Computed values

compound, system, method, remark, result
gaseous SiMe3(OMe), name: methoxytrimethylsilane, ωB97X-D3(BJ), -, charge on the Si atom from Hirshfeld population analysis (HPA) 0.44 e; least positive partial charge on a single methyl ligand from Hirshfeld population analysis -0.10 e; maximum Hirshfeld charge on a single methyl ligand -0.08 e; Hirshfeld fragment charge of CH3O -0.17 e
hydroxylated α-Al2O3(0001) with a bridging OH density of 15.3 nm⁻², "band of the bend of OH bonded to two Al (the 3rd highest in wavenumber of 5 such; 4 modes per cell) at the reacting site after the step O-H* + MoCl5 → O-MoCl4* + HCl, cell area 1.4 nm²", r2SCAN+rVV10, such values missed their lab check in r2SCAN+rVV10; the product may have lower forms, intensity-weighted mean harmonic frequency 889 cm-1; harmonic frequency of the deuterated isotopologue (D replacing H) 656 cm-1
gaseous GeF2Br2, name: dibromodifluorogermane, r2SCAN-D4//ωB97X-D3(BJ), not checked against measurements, IP_ad 10.92 eV; electron affinity (vertical) 0.83 eV; electron affinity E(optimized neutral) − E(optimized anion) 2.26 eV; negative-ion vertical detachment energy 3.60 eV
reaction Ru(EtCp)2(g) + [Al(CH3)2Cl]2(g) → RuAl(s) + Al(CH3)Cl2(g) + 2.12 cyclo[C(CHCH3)CHCHCHCH](g) + 7/10 H2(g) + 2.16 CH4(g), -, ωB97M-V with measured sublimation enthalpies and rev-vdW-DF2's formation energy of the solid, this method missed its lab check, heat of reaction at 298 K (ΔH) 2.08 eV